First-principles data

We ran DFT-PBEsol on monoclinic ordered InAs0.25Sb0.75 (Cm) (using the In4PSb3 cell parameters) and found that its mean distance to the closest neighbouring atom is 2.707 Å and its average As-site bond length (4 nearest neighbors) is 2.653 Å.
When a sheet of Hf2Sn2TeS3Se4 (+2% biaxial strain in its plane) is calculated with DFT-PBE, the mean distance to the closest neighbouring atom is 2.595 Å, the out-of-plane distance between the outermost atoms is 3.344 Å, the d_min(Hf–first shell) is 2.441 Å and the longest Hf–neighbour distance in the first coordination sphere is 3.014 Å.
We ran DFT-PBEsol on rhombohedral Li2Cr3TeO8 (R-3m) ((10-10)-plane biaxial strain: +2.25%, cell clamped out of plane) and found that its mean distance to the closest neighbouring atom is 2.004 Å, its d_min(O–first shell) is 1.983 Å and its longest O–neighbour distance in the first coordination sphere is 2.243 Å.
When a sheet of Ti2N2FBr (+0.5% biaxial strain in its plane) is calculated with DFT-PBEsol, the mean distance to the closest neighbouring atom is 2.096 Å, the out-of-plane distance between the outermost atoms is 4.850 Å, the d_min(N–first shell) is 1.982 Å and the longest N–neighbour distance in the first coordination sphere is 2.009 Å.
We ran DFT-PBE on monoclinic ScInSi2O7 (C2) (sheared by +3% between the [010] and [001] axes) and found that its mean distance to the closest neighbouring atom is 1.727 Å, its d_min(Sc–first shell) is 2.086 Å and its longest Sc–neighbour distance in the first coordination sphere is 2.201 Å.
When cubic YHg (Pm-3m) ((001)-plane biaxial strain: +2%, cell clamped out of plane) is calculated with DFT-r2SCAN, the mean distance to the closest neighbouring atom is 3.253 Å, the d_min(Y–first shell) is 3.253 Å and the longest Y–neighbour distance in the first coordination sphere is 3.253 Å.
We ran DFT-r2SCAN on cubic LuRu3C (Pm-3m) ((110)-plane biaxial strain: +2.4%, cell clamped out of plane) and found that its mean distance to the closest neighbouring atom is 2.248 Å, its d_min(Lu–first shell) is 2.903 Å and its longest Lu–neighbour distance in the first coordination sphere is 2.973 Å.
We ran DFT-PBEsol on Hf3Zr2N5 (R-3m) (-2.25% biaxial strain in the (0001) plane, other dimensions held) and found that its mean distance to the closest neighbouring atom is 2.208 Å, its d_min(Zr–first shell) is 2.255 Å and its longest Zr–neighbour distance in the first coordination sphere is 2.260 Å.
We ran DFT-PBEsol on HfSiO4 (P21) and found that its mean distance to the closest neighbouring atom is 1.677 Å, its lattice parameter a is 5.803 Å, its cell length b is 9.451 Å, its length of lattice vector c is 5.803 Å and its interaxial angle β in the conventional cell is 120.0 degrees.
We ran DFT-PBEsol on rhombohedral Sc2Hf3C4B (R3m) (using the Sc2Hf3C4N cell parameters) and found that its mean distance to the closest neighbouring atom is 2.264 Å and its average B-site bond length (6 nearest neighbors) is 2.391 Å.
We ran DFT-PBEsol on tetragonal Sr2TiSnO6 (P4/mmm) (using the Ba2TiSnO6 cell parameters) and found that its mean distance to the closest neighbouring atom is 2.154 Å and its average Sr-site bond length (12 nearest neighbors) is 2.863 Å.
We ran DFT-r2SCAN on cubic KBaZrNbO6 (F-43m) (using the KBaTiNbO6 cell parameters) and found that its mean distance to the closest neighbouring atom is 2.136 Å and its average Zr-site bond length (6 nearest neighbors) is 2.045 Å.
When rock-salt LaN (Fm-3m) ((001)-plane biaxial strain: +3%, cell clamped out of plane) is calculated with DFT-PBEsol, the mean distance to the closest neighbouring atom is 2.626 Å, the d_min(La–first shell) is 2.626 Å and the longest La–neighbour distance in the first coordination sphere is 2.704 Å.
We ran DFT (LDA) on CuPt-ordered GaAs0.5Sb0.5 and found that its mean distance to the closest neighbouring atom is 2.487 Å, its lattice parameter a is 4.133 Å, its length of lattice vector c is 20.26 Å and its average Ga-site bond length (4 nearest neighbors) is 2.533 Å.
We ran DFT-PBEsol on tetragonal CoAgAl2 (P4/mmm) (under uniaxial strain of +2% in the [001] direction, other dimensions fixed) and found that its mean distance to the closest neighbouring atom is 2.555 Å, its d_min(Ag–first shell) is 2.846 Å and its longest Ag–neighbour distance in the first coordination sphere is 2.851 Å.
We ran PBE+D3(BJ) on monoclinic TiSn3S3Se5 (Pm) (using the ZrSn3S3Se5 cell parameters) and found that its mean distance to the closest neighbouring atom is 2.595 Å and its average Ti-site bond length (6 nearest neighbors) is 2.552 Å.
When monoclinic ordered Ta0.875Nb0.125C (C2/m) ((001)-plane biaxial strain: +2%, cell clamped out of plane) is calculated with DFT-PBE, the mean distance to the closest neighbouring atom is 2.254 Å, the d_min(Nb–first shell) is 2.273 Å and the longest Nb–neighbour distance in the first coordination sphere is 2.288 Å.
We ran DFT-PBEsol on orthorhombic PdPt (Imm2) (using the NiPt cell parameters) and found that its mean distance to the closest neighbouring atom is 2.605 Å and its average Pd-site bond length (12 nearest neighbors) is 2.628 Å.
When tetragonal MnFe5Ni6 (P4/mmm) (using the MnPt5Ni6 cell parameters) is calculated with DFT-PBEsol, the mean distance to the closest neighbouring atom is 2.580 Å and the average Fe-site bond length (12 nearest neighbors) is 2.612 Å.
When HfTiGe2 (Amm2) (+4.5% shear strain between [001] and [100]) is calculated with DFT-PBEsol, the mean distance to the closest neighbouring atom is 2.632 Å, the d_min(Ti–first shell) is 2.599 Å and the longest Ti–neighbour distance in the first coordination sphere is 3.083 Å.
We ran DFT-PBEsol on VWO5 (I4mm) (on the lattice of IrWO5) and found that its mean distance to the closest neighbouring atom is 1.844 Å and its average V-site bond length (5 nearest neighbors) is 1.860 Å.
When orthorhombic PtPdSi2 (Pmn21) ((001)-plane biaxial strain: -3%, cell clamped out of plane) is calculated with DFT (LDA), the mean distance to the closest neighbouring atom is 2.385 Å, the d_min(Pd–first shell) is 2.382 Å and the longest Pd–neighbour distance in the first coordination sphere is 2.824 Å.
We ran DFT-PBE on Cd3SeTe2 (Imm2) (on the lattice of Hg3SeTe2) and found that its mean distance to the closest neighbouring atom is 2.770 Å and its average Cd-site bond length (4 nearest neighbors) is 2.829 Å.
We ran DFT-PBEsol on tetragonal ordered In0.5Sc0.5N (P4/mmm) (using the YScN2 cell parameters) and found that its mean distance to the closest neighbouring atom is 2.337 Å and its average In-site bond length (6 nearest neighbors) is 2.341 Å.